Computed values

Compound, Symmetry, Case, Theory, Remark, Result
rhombohedral YOF, R-3m, Ba on Y's site, r²SCAN with HSE06 band edges, a further charge may be stable; this method missed its lab check, most positive stable charge state 1 e; lowest stable charge state -1 e
Al8SbAs7, "F-43m, no. 216", "F_As, ordered alloy, 24g site, 4 Al neighbours at a mean 2.47 Å", DD-RSH-CAM, -, most positive stable charge state 2 e; lowest stable charge state 0.00 e
Ga3AlP4, "P-43m, no. 215", "C_Ga, ordered alloy", DD-RSH-CAM, a further charge may be stable; this method missed its lab check, most positive stable charge state 1 e; lowest stable charge state -1 e
cubic scandium oxide, "Ia-3, no. 206", "Ca_Sc, lattice site of multiplicity 8 and Wyckoff letter a, bonded to 6 O, bond lengths averaging 2.12 Å", DD-RSH-CAM, a further charge may be stable; this method missed its lab check, most positive stable charge state 2 e; lowest stable charge state -1 e
inverse spinel O4SnZn2, P4122, "zinc-site potassium, substitutional on Wyckoff letter c (multiplicity 4), oxygen coordination number 4, mean neighbour distance 1.99 Å", HSE06, a lower state may be missing; a further charge may be stable; not checked against measurements, most positive stable charge state 1 e; lowest stable charge state -1 e
Zn4SeS3, "P-43m, no. 215", "Zr_Zn, ordered alloy", HSE06, -, most positive stable charge state 2 e; lowest stable charge state 0.00 e
cubic dysprosium oxide, -, "Ag substitutional on Dy, lattice site of multiplicity 8 and Wyckoff letter a, bonded to 6 O, bond lengths averaging 2.28 Å", HSE06, -, most positive stable charge state 2 e; lowest stable charge state -2 e
Al2SbAs, "P-4m2, no. 115", "B_Sb, ordered alloy", r²SCAN+rVV10 with HSE06 band edges, a further charge may be stable, most positive stable charge state 0.00 e; lowest stable charge state -2 e
FeSi-type ruthenium monosilicide, -, Pd_i, HSE06, a lower state may be missing; a further charge may be stable; this method missed its lab check, most positive stable charge state 0.00 e
B-niobium pentoxide, "C2/c, no. 15", substitutional vanadium on the Nb site, r²SCAN with HSE06 band edges, a further charge may be stable; this method missed its lab check, most positive stable charge state 0.00 e
sphalerite-type cadmium telluride, -, Ge_Cd, DD-RSH-CAM, a further charge may be stable, most positive stable charge state 2 e; lowest stable charge state 0.00 e
cubic SrTiO3, Pm-3m, Bi on Sr's site, DD-RSH-CAM, a further charge may be stable, most positive stable charge state 1 e; lowest stable charge state 0.00 e
InAl3As4, "P-43m, no. 215", "Mg_i, ordered alloy", HSE06, a further charge may be stable; a lower state may be missing; this method missed its lab check, most positive stable charge state 2 e
yttrium aluminum garnet (YAG), -, "Cu_Al, lattice site of multiplicity 16 and Wyckoff letter a, bonded to 6 O, bond lengths averaging 1.92 Å", HSE06, a charge may not be stable; the carriers may be the host's own; this method missed its lab check, most positive stable charge state 2 e
zinc blende indium antimonide, -, Pb_In, r²SCAN+rVV10 with HSE06 band edges, this method missed its lab check, most positive stable charge state 1 e; lowest stable charge state 0.00 e
CaF2, Fm-3m, Er on Ca's site, HSE06, a further charge may be stable; this method missed its lab check, most positive stable charge state 1 e; lowest stable charge state 0.00 e
α-germanium selenide, "Pnma, no. 62", Si_Se, DD-RSH-CAM, a further charge may be stable, most positive stable charge state 2 e
α-bismuth telluride, -, Zn_i, HSE06, a further charge may be stable; a lower state may be missing; this method missed its lab check, most positive stable charge state 2 e; lowest stable charge state 0.00 e
BiSbTe3, P2/m, "Be on Bi's site, an ordered alloy", DD-RSH-CAM, this method missed its lab check, most positive stable charge state 0.00 e; lowest stable charge state -1 e
tetragonal BaTiO3, P4mm, interstitial Ag, HSE06, the perfect host is probably unstable at 0 K; a further charge may be stable; a lower state may be missing; this method missed its lab check, most positive stable charge state 3 e; lowest stable charge state 0.00 e
rhombohedral LaAlO3, R-3c, Be on La's site, HSE06, a further charge may be stable; not checked against measurements, most positive stable charge state 1 e; lowest stable charge state -1 e
CuAu-I GaAlAs2, -, "Pd_i, ordered alloy", HSE06, a lower state may be missing; a further charge may be stable; a charge may not be stable; this method missed its lab check, most positive stable charge state 1 e; lowest stable charge state 0.00 e
InAlP2, "P-4m2, no. 115", C_Al, HSE06, this method missed its lab check, most positive stable charge state 1 e; lowest stable charge state -1 e
1T-hafnium disulfide, "P-3m1, no. 164", Mo_Hf, HSE06, -, most positive stable charge state 1 e; lowest stable charge state -1 e
c-boron nitride, -, Pt_B, HSE06, -, most positive stable charge state 2 e
hexagonal lanthanum oxide, -, Ba_La, HSE06, the carriers may be the host's own; a charge may not be stable; not checked against measurements, most positive stable charge state 2 e
Al7BN8, Cm, "Pb on B's site, an ordered alloy", r²SCAN with HSE06 band edges, this method missed its lab check, most positive stable charge state 1 e; lowest stable charge state -1 e
cubic Y2O3, Ia-3, interstitial Mn, HSE06, a lower state may be missing; this method missed its lab check, most positive stable charge state 4 e; lowest stable charge state -1 e
Ga7AlAs8, F-43m, "Ca on Ga's site, an ordered alloy, on the 24g site with 4 As neighbours at a mean 2.46 Å", r²SCAN with HSE06 band edges, this method missed its lab check, most positive stable charge state 0.00 e; lowest stable charge state -1 e
ScAl7N8, "Cm, no. 8", "Pd_Al, atomically ordered alloy, substitution at the 2a Wyckoff site, 4 neighbouring N atoms, average site–N distance 1.91 Å", DD-RSH-CAM, -, most positive stable charge state 2 e; lowest stable charge state -3 e
rhombohedral antimony telluride, -, As_i, DD-RSH-CAM, a lower state may be missing; a charge may not be stable; a further charge may be stable; this method missed its lab check, most positive stable charge state 3 e
ZrO2, P42/nmc, Be on Zr's site, r²SCAN with HSE06 band edges, a further charge may be stable, most positive stable charge state 4 e; lowest stable charge state -2 e